Computed values

Within r2SCAN, Bi2Mo3O12 (space group P21/c) is found to have a rms displacement at 298 K (Bi, a) of 0.091 Å, a rms displacement at 298 K (Bi, b) of 0.098 Å, a rms displacement at 298 K (Bi, c) of 0.086 Å, a rms displacement at 298 K (Mo, a) of 0.086 Å, a rms displacement at 298 K (Mo, b) of 0.077 Å and a rms displacement at 298 K (Mo, c) of 0.100 Å.
PtSi₂ (space group Pnnm) was studied in r2SCAN, where its rms displacement at 298 K (Pt, a) equals 0.067 Å, its rms displacement at 298 K (Pt, b) equals 0.063 Å, its rms displacement at 298 K (Pt, c) equals 0.061 Å, its rms displacement at 298 K (Si, a) equals 0.067 Å, its rms displacement at 298 K (Si, b) equals 0.072 Å and its rms displacement at 298 K (Si, c) equals 0.085 Å.
Sr4LaO(BO3)3 (space group Cm) was studied in r2SCAN, where its rms displacement at 298 K (Sr, a) equals 0.095 Å, its rms displacement at 298 K (Sr, b) equals 0.114 Å, its rms displacement at 298 K (Sr, c) equals 0.091 Å, its rms displacement at 298 K (La, a) equals 0.082 Å, its rms displacement at 298 K (La, b) equals 0.112 Å and its rms displacement at 298 K (La, c) equals 0.073 Å.
Within r2SCAN, tetragonal BaNi₂As₂ (space group I4/mmm) is found to have a rms displacement at 298 K (Ba, c) of 0.107 Å, a rms displacement at 298 K (Ba, perpendicular to c) of 0.102 Å, a rms displacement at 298 K (Ni, c) of 0.109 Å, a rms displacement at 298 K (Ni, perpendicular to c) of 0.129 Å, a rms displacement at 298 K (As, c) of 0.115 Å and a rms displacement at 298 K (As, perpendicular to c) of 0.110 Å.
Within r2SCAN, HoCuS2 (space group Pnma) is found to have a rms displacement at 298 K (Ho, a) of 0.088 Å, a rms displacement at 298 K (Ho, b) of 0.083 Å, a rms displacement at 298 K (Ho, c) of 0.094 Å, a rms displacement at 298 K (Cu, a) of 0.133 Å, a rms displacement at 298 K (Cu, b) of 0.138 Å and a rms displacement at 298 K (Cu, c) of 0.117 Å.
Within r2SCAN, Sc₃FeC₄ (space group Immm) is found to have a rms displacement at 298 K (C, a) of 0.070 Å, a rms displacement at 298 K (C, b) of 0.060 Å and a rms displacement at 298 K (C, c) of 0.065 Å.
Ba₄AgCuO₆ (space group Cmcm) was studied in r2SCAN, where its rms displacement at 298 K (Ag, a) equals 0.075 Å, its rms displacement at 298 K (Ag, b) equals 0.090 Å, its rms displacement at 298 K (Ag, c) equals 0.097 Å, its rms displacement at 298 K (Ba, a) equals 0.079 Å, its rms displacement at 298 K (Ba, b) equals 0.090 Å and its rms displacement at 298 K (Ba, c) equals 0.091 Å.
Within r2SCAN+U, Zn₃MnFe₈O₁₆ (space group P4̄m2) is found to have a rms displacement at 298 K (O, c) of 0.071 Å and a rms displacement at 298 K (O, perpendicular to c) of 0.071 Å.
MoAl₅ (space group P6₃22) was studied in r2SCAN, where its rms displacement at 298 K (Mo, c) equals 0.053 Å, its rms displacement at 298 K (Mo, perpendicular to c) equals 0.054 Å, its rms displacement at 298 K (Al, c) equals 0.071 Å and its rms displacement at 298 K (Al, perpendicular to c) equals 0.076 Å.
Sr₂SiSe₂S₂ (space group P2₁/m) was studied in r2SCAN+rVV10, where its rms displacement at 298 K (Sr, a) equals 0.114 Å, its rms displacement at 298 K (Sr, b) equals 0.134 Å, its rms displacement at 298 K (Sr, c) equals 0.098 Å, its rms displacement at 298 K (Si, a) equals 0.093 Å, its rms displacement at 298 K (Si, b) equals 0.096 Å and its rms displacement at 298 K (Si, c) equals 0.096 Å.
Cu₂Al₆O₅(BO₃)₄ (space group Cm) was studied in r2SCAN, where its rms displacement at 298 K (Cu, a) equals 0.132 Å, its rms displacement at 298 K (Cu, b) equals 0.072 Å, its rms displacement at 298 K (Cu, c) equals 0.130 Å, its rms displacement at 298 K (Al, a) equals 0.065 Å, its rms displacement at 298 K (Al, b) equals 0.057 Å and its rms displacement at 298 K (Al, c) equals 0.065 Å.
Within r2SCAN+U, AgMgNiF6 (space group C2/c) is found to have a rms displacement at 298 K (Ag, a) of 0.085 Å, a rms displacement at 298 K (Ag, b) of 0.093 Å, a rms displacement at 298 K (Ag, c) of 0.085 Å, a rms displacement at 298 K (Mg, a) of 0.088 Å, a rms displacement at 298 K (Mg, b) of 0.089 Å and a rms displacement at 298 K (Mg, c) of 0.106 Å.
Within r2SCAN, SrMgSi (space group Pnma) is found to have a rms displacement at 298 K (Sr, a) of 0.097 Å, a rms displacement at 298 K (Sr, b) of 0.099 Å, a rms displacement at 298 K (Sr, c) of 0.103 Å, a rms displacement at 298 K (Mg, a) of 0.105 Å, a rms displacement at 298 K (Mg, b) of 0.098 Å and a rms displacement at 298 K (Mg, c) of 0.107 Å.
Within r2SCAN, AgCuAl2Se4 (space group I-42m) is found to have a rms displacement at 298 K (Ag, c) of 0.160 Å, a rms displacement at 298 K (Ag, perpendicular to c) of 0.160 Å, a rms displacement at 298 K (Cu, c) of 0.126 Å, a rms displacement at 298 K (Cu, perpendicular to c) of 0.149 Å, a rms displacement at 298 K (Al, c) of 0.106 Å and a rms displacement at 298 K (Al, perpendicular to c) of 0.101 Å.
Ba6PtTi5O18 (space group P3m1) was studied in r2SCAN, where its rms displacement at 298 K (Ba, c) equals 0.083 Å, its rms displacement at 298 K (Ba, perpendicular to c) equals 0.077 Å, its rms displacement at 298 K (Pt, c) equals 0.050 Å, its rms displacement at 298 K (Pt, perpendicular to c) equals 0.054 Å, its rms displacement at 298 K (Ti, c) equals 0.062 Å and its rms displacement at 298 K (Ti, perpendicular to c) equals 0.073 Å.
Within r2SCAN+U, BaCo₂Si₂O₇ (space group C2/c) is found to have a rms displacement at 298 K (Ba, a) of 0.109 Å, a rms displacement at 298 K (Ba, b) of 0.099 Å, a rms displacement at 298 K (Ba, c) of 0.083 Å, a rms displacement at 298 K (Co, a) of 0.097 Å, a rms displacement at 298 K (Co, b) of 0.085 Å and a rms displacement at 298 K (Co, c) of 0.083 Å.
Within r2SCAN, NH₄ZnBP₂O₈ (space group P1̄) is found to have a rms displacement at 298 K (N, a) of 0.139 Å, a rms displacement at 298 K (N, b) of 0.138 Å, a rms displacement at 298 K (N, c) of 0.142 Å, a rms displacement at 298 K (H, a) of 0.203 Å, a rms displacement at 298 K (H, b) of 0.206 Å and a rms displacement at 298 K (H, c) of 0.208 Å.
Within r2SCAN+rVV10, SnGe₂As₃ (space group C2/m) is found to have a rms displacement at 298 K (As, a) of 0.127 Å, a rms displacement at 298 K (As, b) of 0.103 Å and a rms displacement at 298 K (As, c) of 0.118 Å.
BaGeTeO₆ (space group P3̄1c) was studied in r2SCAN, where its rms displacement at 298 K (Ba, c) equals 0.075 Å, its rms displacement at 298 K (Ba, perpendicular to c) equals 0.099 Å, its rms displacement at 298 K (Ge, c) equals 0.081 Å, its rms displacement at 298 K (Ge, perpendicular to c) equals 0.063 Å, its rms displacement at 298 K (Te, c) equals 0.076 Å and its rms displacement at 298 K (Te, perpendicular to c) equals 0.060 Å.
FeAuO₄ (space group I4₁md) was studied in r2SCAN+U, where its rms displacement at 298 K (Fe, c) equals 0.057 Å, its rms displacement at 298 K (Fe, perpendicular to c) equals 0.067 Å, its rms displacement at 298 K (Au, c) equals 0.046 Å, its rms displacement at 298 K (Au, perpendicular to c) equals 0.049 Å, its rms displacement at 298 K (O, c) equals 0.064 Å and its rms displacement at 298 K (O, perpendicular to c) equals 0.089 Å.
Sc₂(SeO₃)₂(SeO₄) (space group P2₁/c) was studied in r2SCAN, where its rms displacement at 298 K (O, a) equals 0.110 Å, its rms displacement at 298 K (O, b) equals 0.122 Å and its rms displacement at 298 K (O, c) equals 0.138 Å.
MgHgTe₂ (space group I4̄2d) was studied in r2SCAN+rVV10, where its rms displacement at 298 K (Mg, c) equals 0.150 Å, its rms displacement at 298 K (Mg, perpendicular to c) equals 0.150 Å, its rms displacement at 298 K (Hg, c) equals 0.183 Å, its rms displacement at 298 K (Hg, perpendicular to c) equals 0.193 Å, its rms displacement at 298 K (Te, c) equals 0.140 Å and its rms displacement at 298 K (Te, perpendicular to c) equals 0.141 Å.
Within r2SCAN, La₂B₈O₁₅ (space group P2/c) is found to have a rms displacement at 298 K (O, a) of 0.065 Å, a rms displacement at 298 K (O, b) of 0.065 Å and a rms displacement at 298 K (O, c) of 0.071 Å.
Within r2SCAN, YPO₄ (space group P2₁/c) is found to have a rms displacement at 298 K (Y, a) of 0.072 Å, a rms displacement at 298 K (Y, b) of 0.065 Å, a rms displacement at 298 K (Y, c) of 0.070 Å, a rms displacement at 298 K (P, a) of 0.059 Å, a rms displacement at 298 K (P, b) of 0.062 Å and a rms displacement at 298 K (P, c) of 0.062 Å.